First-principles data

RPA+ on r²SCAN's orbitals gives W interstitial migration in GaP (neutral charge state) (remark: If the spin changes on the way, to 2 unpaired electrons, the barrier in r2SCAN in the smaller cell could be as low as 2.00 eV; If the spin changes on the way, to 4 unpaired electrons, the barrier in r2SCAN could be as low as 1.76 eV; If the spin changes on the way, to 4 unpaired electrons, the barrier in HSE06 could be as low as 1.84 eV) a migration barrier (in all three dimensions) of 2.38 eV. RPA+ on HSE06's orbitals predicts that O interstitial migration in Ge (neutral charge state) (remark: At the highest saddle the closed shell isn't the lowest electronic state; HSE06's gap at that k-point is only 0.46 eV in one structure, and the RPA is unsure at small gaps; The program warned of gap_may_close) has a migration barrier (in all three dimensions) of 2.17 eV. HSE06 on a learned potential's paths gives Sr vacancy hopping in Sr₂CoSbO₆ (C2/m) (ion charge: 2, path: the easiest) a migration barrier of 2.73 eV. r²SCAN on a learned potential's paths gives La migration by the vacancy mechanism in weberite-type La3TaO7 (Cmcm) (charge: 3, path: the easiest) a migration barrier of 1.77 eV. r2SCAN predicts that Be interstitial migration in InP (2+ charge state) has a migration barrier (in all three dimensions) of 1.05 eV. r2SCAN predicts that Br migration by the interstitial mechanism in MoS2 (P63/mmc) (bulk 2H, charge +1) (remark: The test that the top is a first-order saddle didn't settle) has a migration barrier (within the (0 0 1) plane) of 0.27 eV. r2SCAN predicts that H migration by the interstitial mechanism in GaAs (zinc-blende, charge +1) has a migration barrier (in all three dimensions) of 0.67 eV. RPA+ on HSE06's orbitals predicts that O migration by the interstitial mechanism in YF3 (orthorhombic, charge -2) (remark: this method missed its lab check) has a migration barrier (within the (1 0 0) plane) of 1.03 eV. CCSD(T) embedded in RPA+ predicts that Ni interstitial migration in rhombohedral LaAlO₃ (1+ charge state, unpaired electrons: 1) (remark: The program warned of embedding_open_shell_cut; this method missed its lab check) has a migration barrier (in all three dimensions) of 2.15 eV. r2SCAN predicts that Mn interstitial migration in corundum Al₂O₃ (R-3c) (3+ charge state, unpaired electrons: 2) (remark: If the spin changes on the way, to 4 unpaired electrons, the barrier in r2SCAN could be as low as 2.45 eV; In HSE06 the form with 4 unpaired electrons is 0.11 eV lower, and its own barrier is 2.27 eV) has a migration barrier (in all three dimensions) of 3.64 eV. HSE06 on a learned potential's paths predicts that Ba migration by the interstitial mechanism in BaTi4O9 (Pmmn) (charge: 2, path: the easiest) has a migration barrier of 3.28 eV. r2SCAN gives Si migration by the interstitial mechanism in TiO2 (anatase, charge +4) (remark: this method missed its lab check) a migration barrier (in all three dimensions) of 1.72 eV.